Simulation summary

Crystal, Symmetry, Case, Theory, Density of states within about 0.2 eV of the Fermi level [states/eV per atom]
Hg₂Ga₂Se₃Te, R3m, -, optB86b-vdW, 0.091
La2Co2Al, Immm, -, r2SCAN+rVV10, 0.751
TiMo₄AlC₂, P6̄m2, at the lattice parameters of TiNb₄AlC₂, DFT-r2SCAN, 0.650
Au₂ZnSiO₄, I4̄, -, DFT-r2SCAN, 0.392